Computed values

* a shorted capacitor of tetragonal (P4mm) BaTiO3 (001) between Pt(001) electrodes, 17 cation planes thick, ending in TiO2, fcc Pt strained to fit the film, abrupt single-domain model, with Hf in place of all the outermost cations at its top interface, polarized toward the top interface: PBEsol on r²SCAN+rVV10 geometries (remark: not checked against measurements; a band edge may be pinned at the Fermi level) E_⊥ in the film (normal to the film plane, negative if opposing P) 0.5 MV/cm
* non-crystalline In–Ga–Zn oxide with [In]:[Ga]:[Zn] = 2:1:2, O atom (bonded to 2 In, 1 Ga and 1 Zn; 3.61 Å from the defect) at interstitial H (charge +1; as a hydroxyl; nearest metals In at 2.6 Å, Zn at 2.7 Å, In at 2.7 Å, Ga at 2.7 Å and In at 3.0 Å): r²SCAN (remark: such values missed their lab check; a learned potential made the glass) ¹⁷O quadrupole coupling constant (C_Q) -3.29 MHz, quadrupole asymmetry parameter η 0.59
* monoclinic ZrO2 [P21/c, monoclinic], nearest-neighbor Ca_Zr–Cl_O pair, in its lowest form at each charge: HSE06 (remark: the supercell may bias an open shell's anisotropy; unreliable, as a carrier is only weakly bound; not checked against measurements) change in defect formation energy at -1.5% volumetric strain under hydrostatic deformation, charge state -2, Fermi level at the VBM 249 meV, change in defect formation energy at +1.5% volumetric strain under hydrostatic deformation, charge state -2, Fermi level at the VBM -251 meV, change in defect formation energy at -2% biaxial strain in the (001) plane for charge state -2, with the Fermi level at the VBM 1059 meV, change in defect formation energy at +2% biaxial strain in the (001) plane for charge state -2, with the Fermi level at the VBM -858 meV, strain-induced shift in formation energy for charge state q = -2 with E_F at the valence band maximum, uniaxial stress along [100], ε = -1% 133 meV, strain-induced shift in formation energy for charge state q = -2 with E_F at the valence band maximum, uniaxial stress along [100], ε = +1% -141 meV
* Pd in place of one Rh atom in the top plane of the Rh(110) surface: RPBE on rescaled rev-vdW-DF2 geometries (remark: the same calculation in rev-vdW-DF2 missed its lab check on pure metals) reaction energy ΔE for host + Pd(s) → Pd-substituted host + Rh(s) -0.32 eV, E_seg (vs. equivalent site 5.2 Å deep, negative when this site is preferred) -0.61 eV